| Formula | Symmetry | Case | Method | Ni-site substitutional solution enthalpy of Co [eV] | E_sol(Co_Ni) at the solubility limit [eV] | ΔV per Co-for-Ni substitution [Å³] |
|---|---|---|---|---|---|---|
| BaNi₂Cu₃ intermetallic | Cmcm, orthorhombic | dilute limit of Co doping | r2SCAN meta-GGA | 0.41 | 0.47 | 2.2 |